At the DFT-r2SCAN level, an added Co atom in a-Si₄O₅N₂ (charge +1, mean over cells) (remark: a learned potential made the glass) shows a Bader charge of Co (at the transition state of migration) of 0.77 e, a net spin moment (at the transition state of migration) of 2 μB, a distance from Co to its nearest atom (at the transition state of migration) of 2.12 Å and a strain energy of the glass (at the transition state of migration) of 0.71 eV.

According to rev-vdW-DF2, the reaction Ru(Me-amd)2(CO)2* + O* → Ru(CH3NC(CH3)NCH2)(Me-amd)(CO)2* + OH* on Ru(0001) precovered with 5.0 O per nm² (1.59 nm² cell, Me-amd: N,N'-dimethylacetamidinate) has a C-H distance in the transition state (breaking bond) of 1.35 Å, a H-O distance in the transition state (forming bond) of 1.36 Å, a magnitude of the transition state's imaginary frequency (rigid slab) of 1450 cm-1, a net Bader charge on the adsorbate in the transition state of -1.30 e and a zero-point correction to the forward barrier of -0.12 eV.